First-principles data

Sr2HfMnO6 (P4/mmm)
functional: r2SCAN
remark: not the ground state
net magnetization: 0.3 μ_B/atom

Gd2NiIn10 (I4/mmm)
functional: PBE+U
net magnetization: 1.1 μ_B/atom

CeTi2Ga2Sb (P4mm)
functional: PBEsol
net magnetization: 0.1 μ_B/atom

FeBiO3 (R3m, no. 160), pressurized to 16 GPa
functional: revPBE
net magnetization: 0.5 μ_B/atom
observed: FeBiO3 (perovskite): saturation moment per atom = 0.01 μB (in a saturating field, 5 K, weak ferromagnetism of canted antiferromagnet, epitaxial film, SQUID magnetometry)